Calculated properties

Crystal	Symmetry	Case	Theory	Result
Al2PAs	R3m	(0001) biaxial strain, ε = +2.4%	PBEsol	lowest optical phonon at the zone centre (negative if imaginary) 87.53 cm⁻¹; mean electronic relative permittivity 9.076
Zn2STe	P3m1	at 1.5 GPa	PBEsol	lowest optical phonon at the zone centre (negative if imaginary) 35.11 cm⁻¹
CdAl2SnO6	P-3m1	+1.5% biaxial strain in the (0001) plane, other dimensions held	rev-vdW-DF2	lowest optical phonon at the zone centre (negative if imaginary) 33.50 cm⁻¹
indium gallium telluride InGaTe2	R-3m	-	PBEsol	lowest optical phonon at the zone centre (negative if imaginary) 89.31 cm⁻¹
Mg3S2Te	P3m1	-	r²SCAN	lowest optical phonon at the zone centre (negative if imaginary) 49.02 cm⁻¹
osmium germanide OsGe	P213	(111) biaxial strain, ε = -0.8%	PBEsol	lowest optical phonon at the zone centre (negative if imaginary) 95.42 cm⁻¹
Zn2SnGeO6	R3	-	SevenNet-l3i5 (machine-learned potential)	lowest optical phonon at the zone centre (negative if imaginary) 107.9 cm⁻¹
B2PN	-	nanosheet, biaxially strained in plane by +1.5%	GFN1-xTB (tight binding)	lowest optical phonon at the zone centre (negative if imaginary) -127.7 cm⁻¹
Cd2SeTe	R3m	(0001) biaxial strain, ε = +2%	PBE	lowest optical phonon at the zone centre (negative if imaginary) 31.95 cm⁻¹
SiO2	I41/amd	uniaxial strain ε = -1.6% along [100]	non-SCC DFTB (tight binding)	lowest optical phonon at the zone centre (negative if imaginary) 377.6 cm⁻¹
intermetallic VMn2Sn	Ama2	-	MACE-MPA-0 (machine-learned potential)	lowest optical phonon at the zone centre (negative if imaginary) 27.13 cm⁻¹
intermetallic Co10Pd5Ni	Pm	-	SevenNet-0 (machine-learned potential)	lowest optical phonon at the zone centre (negative if imaginary) 65.22 cm⁻¹
mercury iodide HgI2	-	nanosheet	PBEsol	lowest optical phonon at the zone centre (negative if imaginary) 21.67 cm⁻¹
Li6NCl3	I4/m	-	PET-OMat-S (machine-learned potential)	lowest optical phonon at the zone centre (negative if imaginary) -136.7 cm⁻¹
Al2SeS	Pmn21	uniaxial strain ε = +0.5% along [001]	PBE	lowest optical phonon at the zone centre (negative if imaginary) 62.60 cm⁻¹; mean electronic relative permittivity 6.219
intermetallic Zr2NiCo3	R-3m	-	MACE-MPA-0 (machine-learned potential)	lowest optical phonon at the zone centre (negative if imaginary) 97.04 cm⁻¹